Calculated properties

r²SCAN+rVV10 gives the band of the antisymmetric deformation of CH3 bonded to Si (16 modes per cell) on α-cristobalite SiO2(101) with 4.9 Si-CH3 per nm² (A_cell = 1.6 nm²) (remark: not checked against measurements) an infrared intensity (per cell, field normal to the surface) of 3.1 km/mol.

DFT (r2SCAN) gives substitutional N at the O site in an amorphous Ta2O5 stack between TiN(001) electrodes (N = 8.6×10¹³ cm⁻², 2.1 Å from the electrode's outermost plane at interface 1, site with 2 Ta and 1 Ti bonds) (remark: one site in one model; the oxide holds a little charge at the Fermi level; only its sign was checked against measurements) a shift of the electron barrier (positive if the effective work function rises) of 0.03 eV.

LAK on r²SCAN geometries gives a Ga atom (bonded to 4 O; 3.99 Å from the defect) at an O vacancy holding one H (charge +1; as H on metal; the missing O was bonded to 3 In and 1 Ga; nearest metals Ga at 1.7 Å, In at 2.2 Å, In at 2.5 Å, Ga at 3.3 Å and In at 3.4 Å) in amorphous oxide of In and Ga in the atomic ratio 3:1 (remark: such values missed their lab check; a learned potential made the glass) a quadrupole coupling C_Q of ⁷¹Ga of 26.1 MHz.

RPBE-D3//r²SCAN+rVV10 gives Br2 adsorbed on the hydroxylated monoclinic ZrO2 (-111) surface (4.5 bridging OH/nm²) (molecularly adsorbed at 0.75 per nm²) (remark: not checked against measurements; a bond of the surface opens) an adsorption energy (negative if bound) of -0.75 eV.

DFT (r2SCAN) gives N occupying the oxygen site in amorphous 2:1:1 In-Ga-Zn oxide (charge +1, as N bonded to an O, with O bonded to Ga at 1.89 Å, In at 2.44 Å, In at 2.65 Å, and N bonded to Ga at 1.90 Å, Ga at 1.96 Å, Zn at 2.10 Å) (remark: a learned potential made the glass) a O-N bond length of 1.528 Å, a highest harmonic wavenumber of the defect's atoms, with the host held of 769 cm-1, a Bader charge of that O of -0.90 e and a Bader charge of that N of -0.93 e.

transition-state theory on r²SCAN+rVV10 gives tricarbonyl(2,3-dimethylbutadiene)ruthenium adsorbed on a full inhibitor layer of butylphosphonic acid (bound by BuPO3H2 → PC4H10O3* + ½ H2; 5.7 per nm²) on clean ruthenium (0001) surface (slab cell with a surface area of 1.57 nm²) (remark: not checked against measurements; the reference layer relaxed to a lower form; with estimated vibrations) a log10 of the rate constant of molecular desorption in s⁻¹ (150 °C) of 12.6.

DFT-LDA gives Ge-doped rutile TiO2 (3 Ge replacing Ti in 8 formula units) (one quasi-random cell, stress-free, space group C2/m, the ideal rutile cell's axes a ≤ b) (remark: the same calculation in PBEsol on the r2SCAN+rVV10 structure missed its lab check) an optical permittivity along a of 6.04, an optical permittivity along b of 6.04 and an optical permittivity along c of 7.04.

r²SCAN with a full core hole predicts that an O atom (neighbours Ga at 1.86 Å (which has 5 O), Ga at 1.87 Å (3 O), Zn at 1.95 Å (5 O); 3.23 Å from the defect) at an O vacancy (charge 0; the missing O was bonded to 1 In, 2 Ga and 1 Zn; nearest metals Ga at 1.5 Å, Zn at 1.7 Å, Ga at 2.4 Å, In at 2.5 Å and In at 3.5 Å) in amorphous InGaZnO4 generated with a cooling rate of 270 K/ps (broadened by 1 eV, energy scale aligned to the experimental peak of ZnO) (remark: not checked against measurements; a learned potential made the glass) has a peak cross-section of the O K-edge absorption (1st of 3 peaks) of 1.18 Mb, a peak cross-section of the O K-edge absorption (2nd of 3 peaks) of 0.55 Mb and a peak cross-section of the O K-edge absorption (3rd of 3 peaks) of 0.53 Mb.

RPBE at r²SCAN's lattice gives the hydrogen–aluminum complex (H_i–Al_Hf) in monoclinic HfO2 (charge state 0, C1 symmetry) a bond length H-O (at the defect) of 0.981 Å, a distance H···O (to the nearest acceptor that the defect's H faces) of 1.964 Å and a mean distance from Al to 3 O neighbours (for the defect's Al) of 1.907 Å.

ωB97M-V/C-PCM//B3LYP-D4 gives F⁻-induced Si–Si bond scission in the silicon model cluster SiH(SiH3)(OH)–SiH3 in water (3 additional explicit H₂O, etchant at 1 mol L⁻¹, associative reaction path) (remark: this method missed its lab check; rough, as its top isn't a saddle) a Gibbs energy barrier at 25 °C (largest rise from the reactants or any minimum reached first) of 46.5 kJ/mol and a log10 of the Eyring rate per bond in s⁻¹ (25 °C, 1 mol/L of etchant) of 4.6.

transition-state theory on HSE06-D3(BJ)//r²SCAN+rVV10 gives the etch step (*C)3SiH + H(g) → (*C)2SiH2 + *C• (H• breaking the Si-C back bond, from the Si side) on (0001)-oriented 4H-SiC in which every outermost silicon atom carries one hydrogen atom (0.98 nm² slab model) (remark: this method missed its lab check on barriers; a lower path may exist; on the hexagonally stacked one of this polytype's two terraces; semilocal DFT tends to lower or remove radicals' barriers) a log10 of the rate of crossing the barrier in s⁻¹ (from the gas at 1 Torr, per free site, 25 °C) of -7.5, a log10 of the rate of crossing the barrier in s⁻¹ (from the gas at 1 Torr, per free site, 250 °C) of -2.2 and a log10 of the rate of crossing the barrier in s⁻¹ (from the gas at 1 Torr, per free site, 600 °C) of 0.6.

LDA on r²SCAN+rVV10 geometries predicts that Al-for-Ti substitution at the (100) 180° domain wall of tetragonal PbTiO3 (epitaxially strained to SrTiO3 (a and b fixed), charge state q = -1, defect at fractional coordinates (0.5, 0.5, 0.5) of the non-polar parent cell, one defect per 65 Å² of wall, planar wall motion) (remark: not checked against measurements; may not be converged with the cell's length) has a barrier for the same area of wall without the defect of 0.360 eV.

LAK on r²SCAN geometries gives a Zn atom (bonded to 4 O at 1.94 to 2.20 Å) in amorphous multicomponent oxide with In, Ga and Zn cations in a mole ratio of 3:2:1 (melt-quench model no. 2, without defects) (remark: such values missed their lab check; a learned potential made the glass) a quadrupole coupling C_Q of ⁶⁷Zn of 25.0 MHz.

DFT (r2SCAN) predicts that a Zn atom (neighbours O at 2.01, 2.03 and 2.15 Å; nearest metal Zn at 2.90 Å; 1.8 Å from the defect) with the most spin in its sphere at an O vacancy (charge +1; the missing O was bonded to 4 Zn; nearest metals Zn at 1.8 Å, Zn at 2.4 Å, Zn at 2.5 Å, Zn at 2.5 Å and Ga at 3.2 Å) in amorphous oxide of Ga and Zn in the atomic ratio 1:2 (remark: a learned potential made the glass; this form is never the stable one in HSE06) has a net s spin on the atom (in its PAW sphere) of 0.117 electrons, a net p spin on the atom (in its PAW sphere) of 0.050 electrons and a net d spin on the atom (in its PAW sphere) of -0.002 electrons.

RPBE//r²SCAN+rVV10 gives the reaction Co* + CO(g) → Co(CO)* at the added Co atom (originally bonded to 3 Co) on Co(0001) with an adatom (1.31 nm² cell) (remark: not checked against measurements; a state may be metastable) a reaction energy of the ligand's uptake of -1.16 eV.

r²SCAN+rVV10 predicts that a threefold-coordinated Si atom with one dangling bond and three C neighbours, near the interface between Al2O3 and 4H-SiC(0001) (0.8 Å into the 4H-SiC from interface 1, the Si face, (0001), of 4H-SiC against Al2O3, total charge 0, reaction: Si• + H2O → Si-OH + H) (remark: one path at one site in one model; an end point may not be fully relaxed; the path dips below its end; not checked against measurements) has an energy of the final state relative to the neutral dangling bond alone and H2O in the gas of -0.92 eV.